DFT results

GGA-PBEsol gives LiAg3 (I4/mmm, tetragonal) a cell volume per atom of 16.0 Å3/atom. r²SCAN gives TiGe (F-43m, cubic) (remark: doubtful: the cell is unstable against strain in DFT) an elastic stiffness c11 of 58.15 GPa, an elastic stiffness c12 of 70.54 GPa and an elastic stiffness c44 of -4.96 GPa.